{"formula": "(11-20) TiNbCN surface", "sg": "R3m, no. 160", "case": "thickness t = 9.2 Å", "xc": "GGA-PBEsol", "work function [eV]": 3.6}
{"formula": "PdNiGe2", "sg": "P2_1/m, no. 11", "xc": "MACE-MPA-0 (machine-learned potential)", "volume [Å³/atom]": 15}
{"formula": "hexagonal diamond (C)", "case": "N_C defect, 1 in every 48 substituted", "xc": "GGA-PBEsol", "substitution energy [eV]": 4.2}
{"formula": "CdPO3", "sg": "R3, no. 146", "xc": "mBJ", "theoretical band gap [eV]": 2.8}